HSE06 gives hexagonal aluminium oxide (10-10) (space group P6_3/mmc) (7.8-Å-thick slab) a valence band maximum below the vacuum level of 7.32 eV. r2SCAN gives cubic TiMnPtAl (1 1 0) (space group F-43m) (6.3-Å-thick slab) a WF of 4.55 eV. PBEsol predicts that the (001) surface of IrNi2 (space group I4/mmm) (15.4 Å film) has a WF of 4.96 eV. HSE06 gives Ge on the As site (GeAs) in monoclinic HfZrAs2S2 (space group C2) (on 1 of 10 sublattice sites) an electronic DOS in a window of about ±0.4 eV centered on the Fermi energy of 0.133 states/eV per atom.